Simulation summary

Calculations on an O atom (bonded to 1 In and 3 Zn; 3.75 Å from the defect) at interstitial H (charge +1; as a hydroxyl; nearest metals Zn at 2.3 Å, In at 2.7 Å, Zn at 2.7 Å, Zn at 2.8 Å and In at 2.8 Å) in indium zinc oxide (amorphous, 1 In per 3 Zn) with LAK on r²SCAN geometries (remark: such values missed their lab check; a learned potential made the glass) yield a ¹⁷O QCC (C_Q) of 1.96 MHz.